| formula | symmetry | system | theory | remark | result | experiment |
|---|---|---|---|---|---|---|
| SnSSe | - | free-standing 2D crystal, -1.5% uniaxial strain in its plane, at right angles to a shortest lattice vector | r2SCAN | doubtful | E$_{vac}$ − E$_{CBM}$ 5.49 eV | - |
| TiSSe | P3m1 | - | LDA | - | N(E) within ~0.2 eV of E$_F$ 0.272 states/eV per atom; average Fermi velocity 3.691 10⁵ m/s | - |
| WHfN$_2$ | #44 | - | PET-OMat-S (machine-learned potential) | - | isotropic shear modulus μ (Hill approximation) 169.4 GPa; E$_{VRH}$ 427.8 GPa; ν (Hill average) 0.263; longitudinal acoustic velocity (polycrystalline average) 6.006 km/s; transverse acoustic velocity v$_T$ in polycrystalline form 3.405 km/s; Debye temperature from elastic wave velocities 505.4 K | - |
| MoSeTe | #186 | +1% biaxial strain in the (0001) plane | PBE+D3(BJ) | doubtful | ⟨ε$_∞$⟩ 16.58; zero-frequency electronic refractive index (directional average) 4.072 | - |
| Sn3Si | P3m1 | - | PBEsol | without LO-TO splitting | top zone-centre optical mode 313 cm-1 | - |
| Al$_5$V | #167 | +2% biaxial strain in the (0001) plane | PBE | - | lattice constant a 5.043 Å; c lattice constant 25.84 Å; density 3.253 g/cc; nearest-neighbor distance averaged over all atoms 2.707 Å; shortest center-to-vertex distance in the Al coordination polyhedron 2.697 Å; d$_{max}$ from Al to its first coordination shell 3.125 Å | - |
| CoBa$_2$HgO$_4$ | #123 | - | MACE-MPA-0 (machine-learned potential) | - | single-crystal elastic constant C44 16.44 GPa | - |
| GaSc$_2$N$_3$ | #164 | on the lattice of Sc2AlN3 | PBEsol | without LO-TO splitting | top zone-centre optical mode 677 cm-1 | - |
| Ba4PbO5 | I4/mmm | - | MS2 | doubtful: it includes the strain energy of another functional's geometry | formation energy -2.30 eV per atom | - |
| In$_2$PCl | #187 | - | rev-vdW-DF2 | - | V/N 34.6 Å³ per atom | - |
| AgInAu$_4$ | #146 | +1% biaxial strain in the (0001) plane | PBEsol | - | lattice constant a 5.094 Å; c lattice constant 14.26 Å; density 15.71 g/cc; nearest-neighbor distance averaged over all atoms 2.910 Å; shortest center-to-vertex distance in the In coordination polyhedron 2.915 Å; d$_{max}$ from In to its first coordination shell 2.941 Å | - |
| GaLuN$_2$ | #166 | - | PET-MAD-S 1.6 (machine-learned potential) | - | formation energy -1.11 eV per atom | - |
| Pb$_4$CuSe$_4$S$_4$ | #160 | - | r2SCAN | doubtful: it includes the strain energy of another functional's geometry | formation energy -0.19 eV per atom | - |
| strontium sulfide (SrS) | #225 | on the lattice of CaS | LDA | - | calculated VBM–CBM gap 1.74 eV | unstrained SrS (rock salt, Fm-3m): band gap = 4.3 eV (indirect) |
| MgGeSb2 | Pna21 | +1% biaxial strain in the (001) plane | PBE | - | calculated VBM–CBM gap 0.37 eV | - |
| MoNbSSe$_3$ | #156 | - | GFN1-xTB (tight binding) | doubtful: it relaxed to a cell whose proportions differ from the given one's by over 8%; without LO-TO splitting | top zone-centre optical mode 350 cm-1 | - |
| In$_2$Na$_2$S$_3$ | #12 | +0.8% biaxial strain in the (010) plane | PBE | - | V/N 25.8 Å³ per atom | - |
| FeMnSb | #129 | on the lattice of MnFeAs | LDA | - | magnetic moment 0.00 μ_B/atom | - |
| V$_2$Mg$_3$As$_3$ | #155 | - | PET-OMat-S (machine-learned potential) | - | formation energy -0.04 eV per atom | - |
| SnGe$_6$C | #156 | +3% uniaxial strain along [0001], other dimensions held | MS2 | - | N(E) within ~0.2 eV of E$_F$ 0.053 states/eV per atom | - |
| Zn$_6$Te$_5$S | #157 | - | LDA | - | formation energy -0.33 eV per atom | - |
| 21R-SiC | R3m | +2% biaxial strain in the (0001) plane, other dimensions held | PBEsol | - | nearest-neighbor distance averaged over all atoms 1.900 Å; shortest center-to-vertex distance in the Si coordination polyhedron 1.898 Å; d$_{max}$ from Si to its first coordination shell 1.918 Å | - |
| lonsdaleite (carbon) | #194 | +1.6% biaxial strain in the (0001) plane, other dimensions held | RPBE | - | harmonic mean of the directional hole effective masses 0.455 m_e; E$_{strained}$ − E$_{unstrained}$ 10.97 meV per atom; avg. in-plane stress (+ = tension) 18.42 GPa | unstrained C (diamond, Fd-3m): hole mass = 0.75 m_e (298 K) |
| Fe$_3$Y | #166 | +2% biaxial strain in the (0001) plane | PET-OMat-S (machine-learned potential) | - | E$_{strained}$ − E$_{unstrained}$ 6.061 meV per atom; avg. in-plane stress (+ = tension) 3.197 GPa | - |